First-principles data

Crystal & Space group & Case & Theory & Remark & Result \\
\hline
monoclinic As1 Sb1 Sn1 Zn1(0 1 0) slab & No. 9 & 12.9 Å slab & r2SCAN & - & electron affinity χ 4.44 eV \\
hexagonal Mg15 Mn1 & No. 187 & neutral vacant magnesium site (VMg) (site 5 of 5), 48-atom simulation cell & BLYP & - & electronic density of states near the Fermi level (within about 0.4 eV) 0.474 states/eV per atom; near-E_F spin polarization -20.38 %; largest atomic spin magnetic moment 3.572 Bohr magnetons \\
Pd3Ni7 & C2/m & (110) surface, 10.4 Å film & HSE06 & - & electron work function 4.25 eV \\
tetragonal Ba2 Ni1 O4 & No. 139 & potassium-for-barium substitution (KBa), with 10% potassium & HSE06 & doubtful: the cell isn't fully relaxed & electronic density of states near the Fermi level (within about 0.4 eV) 0.020 states/eV per atom; total spin moment per cell 7 Bohr magnetons; largest atomic spin magnetic moment 1.065 Bohr magnetons \\
tetragonal In1 Pt6 W1 & No. 123 & neutral tungsten-on-indium antisite defect (WIn), 32-atom host supercell, chemical potentials taken from the elemental phases & HSE06 & doubtful: it includes the strain energy of another functional's geometry & energy of formation 2.97 eV \\
tetragonal Ag6 O8 S1 Si1 & No. 141 & selenium-for-silver substitution (SeAg) (5-fold site), on 1 of 12 sublattice sites & r2SCAN & - & substitution energy E_sub 0.76 eV \\
cubic Y2O3 & Ia-3 & Ce substituting for Y (site 1 of 2), 1 in 16 & PBEsol & - & lattice parameter a 10.57 angstrom; mean dopant-site bond length (CN = 6) 2.345 angstrom; volume change per atom 0.909 % \\
rhombohedral Pd1 Rh1 Se3(10-10) slab & No. 148 & 3.7 Å slab & PBEsol & - & valence band maximum below the vacuum level 5.04 eV \\
monoclinic B3 C2 Hf15 N10 & No. 8 & two widely spaced dopants & HSE12s & - & electronic density of states near the Fermi level (within about 0.4 eV) 0.182 states/eV per atom \\
tetragonal La4 Sr1(1 0 1) slab & No. 139 & 11.0 Å slab & r2SCAN+D3(BJ)+SOC & doubtful & electronic density of states near the Fermi level (within about 0.2 eV) 1.737 states/eV per atom \\
AgCuAl2Te4 & I-42m & (100) surface, 12.1 Å film & HSE06 & - & surface energy 0.73 J/m2 \\
Sc2Ru6B & Fm-3m & - & r2SCAN & - & volume 14.2 A^3/atom \\
trigonal Ge2 S1 Se7 Sn2 & No. 156 & neutral tin self-interstitial (Sn_i), 36-atom host supercell, chemical potentials taken from the elemental phases & MACE-MPA-0+D3(BJ) (machine-learned potential) & - & energy of formation 0.07 eV \\
orthorhombic Ge2 Pt1 Rh1(0 1 0) slab & No. 31 & 11.1 Å slab & PBEsol & - & electron work function 4.80 eV \\
tetragonal Hf1 Nb2 Si2(1 0 0) slab & No. 127 & 6.8 Å slab & HSE06 & - & electron work function 4.04 eV \\
cubic CaSiO3 perovskite & Pm-3m & Rh substituting for Si, 1 in 8 & r2SCAN & - & total spin moment per cell 1 Bohr magnetons; largest atomic spin magnetic moment 0.441 Bohr magnetons \\